Simulation summary

At the vdW-DF3-opt2 level, tetragonal Ag2AlBO4 (I-4) shows a computed E_gap of 0.82 eV.
At the optB86b-vdW level, CaFePtSi2 (I-4m2) shows a formation energy per atom of -0.74 eV atom⁻¹.
At the rVV10 level, 3R-TaSe2 (R3m) (+1.5% shear strain between [1-100] and [11-20]) (remark: without LO-TO splitting) shows a highest-frequency Γ mode without LO–TO splitting of 237 cm-1.
At the PET-MAD-S 1.6 (machine-learned potential) level, tetragonal Au2AgZn (P4mm) (remark: doubtful: it relaxed to a cell whose proportions differ from the given one's by over 8%) shows a Hill-averaged shear modulus GH of 20.48 GPa, a VRH Young's modulus of 57.59 GPa, a second-order elastic constant C11 of 122.3 GPa, a second-order elastic constant C12 of 88.95 GPa, a second-order elastic constant C13 of 97.52 GPa and a second-order elastic constant C33 of 108.5 GPa.
According to WC, triclinic Cd2GeSiAs3P (P1) (remark: doubtful: it includes the strain energy of another functional's geometry) has a formation energy per atom of -0.08 eV atom⁻¹.
At the HSE12s+SOC level, BeZnCd4Te6 (Cm) shows an electron band mass of 0.12 m0.
At the PET-MAD-S 1.6 (machine-learned potential) level, trigonal InGa3AsSb3 (P3m1) (remark: without LO-TO splitting) shows a highest-frequency Γ mode without LO–TO splitting of 250 cm-1.
At the HSE06 level, monoclinic Ba2CuAuO4 (C2/m) shows a lowest zone-center optical phonon frequency (negative if imaginary) of 41.86 cm-1.